Relaxed structures from a DFT study of gaseous Mn(CF3)(CO)5; name: pentacarbonyl(trifluoromethyl)manganese

They can include metastable forms and fragments. An ion may have rearranged or come apart. Learned potentials proposed many of the starting structures.

The neutral form of Mn(CF3)(CO)5 (6 C, 3 F, 1 Mn and 5 O atoms, singlet), relaxed in ωB97X-D3(BJ):
15
pbc="F F F"
Mn 0.266 -0.314 0.035
F -0.503 2.45 -0.46
C -1.091 1.249 -0.138
F -1.797 1.519 1.006
F -2.05 1.076 -1.101
C -0.852 -1.354 -1.052
O -1.528 -1.987 -1.707
C 1.246 0.861 1.119
O 1.828 1.578 1.777
C 1.527 -1.665 0.192
O 2.309 -2.488 0.29
C 1.072 0.4 -1.5
O 1.545 0.834 -2.435
C -0.693 -0.9 1.536
O -1.279 -1.257 2.439

The cation of Mn(CF3)(CO)5 (6 C, 3 F, 1 Mn and 5 O atoms, charge +1, doublet), relaxed in ωB97X-D3(BJ):
15
pbc="F F F"
Mn 0.253 -0.272 0.067
F -0.606 2.461 -0.005
C -1.13 1.229 -0.206
F -2.197 1.122 0.618
F -1.616 1.222 -1.473
C -0.995 -1.396 -0.937
O -1.729 -2.033 -1.499
C 1.369 0.987 1.084
O 2.002 1.715 1.656
C 1.622 -1.778 0.184
O 2.377 -2.605 0.241
C 1.1 0.478 -1.529
O 1.577 0.937 -2.435
C -0.727 -0.866 1.665
O -1.301 -1.202 2.568

The anion of Mn(CF3)(CO)5 (6 C, 3 F, 1 Mn and 5 O atoms, charge -1, doublet), relaxed in ωB97X-D3(BJ):
15
pbc="F F F"
Mn 0.45 -0.046 0.197
F -1.114 2.397 -0.346
C -1.229 1.146 0.24
F -1.751 1.445 1.49
F -2.317 0.588 -0.426
C -1.358 -2.167 -1.35
O -1.379 -1.906 -2.452
C 1.485 1.129 1.085
O 2.149 1.885 1.654
C 1.712 -1.321 -0.022
O 2.524 -2.137 -0.161
C 0.748 0.56 -1.513
O 0.967 0.935 -2.58
C -0.243 -0.964 1.637
O -0.644 -1.544 2.546
